Li2GeO3 (Cmc21) was studied in TASK, where its calculated min. direct gap minus Eg (TASK mGGA) equals 0.13 eV.